r2SCAN+rVV10 predicts that Cu₂RhCl₆ (P1̄, triclinic) has a shortest Cu–Cl bond length of 2.19 Å and a shortest Rh–Cl bond length of 2.34 Å. r2SCAN predicts that the ZrMn₄Al (100) surface (F4̄3m, cubic) (terminated by half a layer of Al, with 2 Mn beneath) has a vacuum work function of 4.21 eV. r2SCAN+rVV10 with HSE06 band edges gives a selenium-on-antimony antisite in příbramite (copper antimony diselenide) (Pnma, orthorhombic) (in the growth regime where the defect forms most readily) a defect formation energy with E_F halfway between the VBM and CBM of 1.32 eV. r2SCAN gives a self-trapped hole polaron in Ag₂HgGeS₄ (I4̄2m, tetragonal) (remark: no self-trapped carrier was found) a self-trapping energy E_ST of 0.00 eV.